{"compound": "indium gallium zinc oxide", "space_group": "P2/m", "system": "Cr_Ga center, Ga and Zn ordered in rows, charge +2, spin 1/2, about Cs symmetry, nucleus: Cr with 5 O at 1.63 to 2.15 Å, part of the defect and with the most spin", "method": "DD-PBE0 on HSE06 geometries", "remark": "transition-metal guests' couplings missed their lab check; the orbital term is left out, and may be large", "⁵³Cr isotropic hyperfine parameter a [MHz]": 25.5, "anisotropic hyperfine constant b of ⁵³Cr (A∥ = a + 2b) [MHz]": 27.1}
{"compound": "4H-carborundum", "system": "Cr_Si center, 4H polytype, charge -1, spin 3/2, on the quasi-cubic site of Si, about Cs symmetry, nucleus: Cr with 4 C at 2.00 to 2.03 Å, part of the defect and with the most spin", "method": "r2SCAN on HSE06 geometries", "remark": "transition-metal guests' couplings missed their lab check; the orbital term is left out, and may be large; in a test radical the isotropic part was over 25% off the all-electron value", "⁵³Cr isotropic hyperfine parameter a [MHz]": 9.22, "anisotropic hyperfine constant b of ⁵³Cr (A∥ = a + 2b) [MHz]": -4.16}
{"compound": "alpha-quartz SiO2", "space_group": "P3221", "system": "Cr on Si's site, charge -1, spin 3/2, about C2 symmetry, nucleus: Cr with 4 O at 1.83 to 1.85 Å, part of the defect and with the most spin", "method": "PBEsol on HSE06 geometries", "remark": "transition-metal guests' couplings missed their lab check; the orbital term is left out, and may be large", "⁵³Cr isotropic hyperfine parameter a [MHz]": 23.6, "anisotropic hyperfine constant b of ⁵³Cr (A∥ = a + 2b) [MHz]": 4.61}